When a single adsorbed Rh atom on Rh(111) with Cl coadsorbed at 0.25 ML is calculated with RPBE (remark: the same calculation in r2SCAN+rVV10 missed its lab check on metal adatoms; the added element's arrangement is assumed), the adsorption energy relative to the free atom (negative = bound) is -3.872 eV.
We ran LAK ΔSCF on r2SCAN geometries on an In atom (with a share of the trapped electrons; neighbours O at 2.08, 2.16, 2.27 and 2.30 Å; nearest metal Ga at 2.85 Å; 1.77 Å from the defect) at an O vacancy (charge 0; the missing O was bonded to 1 In, 1 Ga and 2 Zn; nearest metals Ga at 1.7 Å, In at 1.8 Å, Zn at 1.9 Å, Zn at 2.8 Å and Zn at 2.9 Å) in In-Ga-Zn oxide (amorphous, 5:1:6 metal atomic ratio) (remark: not checked against measurements; a learned potential made the glass) and found that its core-electron binding energy shift ΔCEBE of In 3d from the In mean in the defect-free film is -0.78 eV.
We ran r2SCAN+rVV10 on SiMe2Cl2 adsorbed on bare anatase TiO2(101) (coverage 0.86 per nm², intact) (remark: at best metastable, as a reacted form is lower in r2SCAN+rVV10) and found that its total Bader charge summed over the adsorbate atoms, net of nuclear charge is 0.06 e and its change in vacuum level on adsorption is -1.02 eV.
We ran rev-vdW-DF2 on the band of the Si-H stretch of SiH bonded to two Ge and Si (one mode per cell) at the reacting site before the step Si-H* + MoO2Cl2 → Si-MoO2Cl* + HCl on Si0.5Ge0.5(100)-(2×1) with the single dangling bond of every dimer atom passivated by H (1.2 nm² cell) (remark: not checked against measurements; one random arrangement of the alloy) and found that its absolute IR intensity A per cell (E-field perpendicular to the surface) is 17 km/mol.
When H(ads) on bare RuAl(110), atomic adsorption (coverage 1.00 per nm²) is calculated with vdW-DF2, the shortest bond from adsorbate H to surface Ru is 1.85 Å.
When MoCl5 adsorbed on TiN(111), with a full layer of NH in the places of the next N (coverage 1.08 per nm², intact) is calculated with vdW-DF2 (remark: not checked against measurements; an idealized termination), the adsorption energy (negative if bound) is -2.04 eV.
We ran optB88-vdW//PBE0-D3(BJ) on the gas-phase reaction CFCOH → CFCO + H and found that its molar enthalpy of reaction at 298 K is 237.9 kJ mol⁻¹.
When interfacial C in the Cu(111)/Ta-TaN(0001) coincidence interface (Ta-terminated TaN, WC structure type) (one solute atom per 0.66 nm², matched at 4:3 surface cells, rotated by 30°, TaN strained by -0.6% and -0.6%) is calculated with RPBE (remark: the same calculation in r2SCAN missed its lab check; an idealized interface, with no sites tried inside the TaN; the two sides sheared, so it depends on the coverage; the conductor would break within itself first), the solute-induced change in the work of separation per solute atom in the Rice-Wang model, solute on the Cu side after fracture (negative = embrittling) is 1.83 eV.
When the reaction N-HfCl3* + NH3 → N-HfCl2(NH2)* + HCl (co-reactant's ligand exchange; following N-H* + HfCl4 → N-HfCl3* + HCl; the grafted Hf is bonded to one N and three NH2 of the surface) on NH2/NH-terminated β-Si3N4(0001) (6.0 NH2 nm⁻², 6.0 NH nm⁻²) (1.50 nm² cell) is calculated with transition-state theory on rev-vdW-DF2//r2SCAN+rVV10 (remark: r2SCAN+rVV10 missed its lab check on barriers; the products lie above the transition state), the log10(k/s⁻¹) from the adsorbed state at 300 °C is -1.0 and the log10(k/s⁻¹) from the adsorbed state at 400 °C is 0.8.
We ran ωB97M-V//ωB97X-D3(BJ) on the reaction SiH(OH)(g) + e⁻ → Si(OH)⁺(g) + H⁻(g) + e⁻ (remark: not checked against measurements) and found that its thermodynamic energy threshold E_thr at 0 K is 8.83 eV.
We ran rev-vdW-DF2 on SiClN(CH3)2 adsorbed on Si-terminated tetragonal WSi2(112) and found that its shortest N–Si bond length between adsorbate and surface is 1.97 Å, its shortest Si_ads–Si_surf distance is 2.30 Å, its shortest Si–W bond length between adsorbate and surface is 2.45 Å, its intramolecular C–N bond length of the adsorbed species is 1.49 Å, its intramolecular N–Si bond length of the adsorbed species is 1.87 Å and its intramolecular Si–Cl bond length of the adsorbed species is 2.10 Å.
When carbon at the boron position (CB) in cubic boron monoarsenide (charge +1, no free-carrier scattering) is calculated with HSE06 (partly with r2SCAN force constants) + T-matrix and Boltzmann transport (remark: the same calculation in r2SCAN missed its lab check on dopants that give free carriers), the critical defect density nc for a 10% loss of lattice thermal conductivity (LTC) at 300 K is 7.9e+18 per cm³ and the critical defect density nc for a 50% loss of lattice thermal conductivity (LTC) at 300 K is 8.5e+19 per cm³.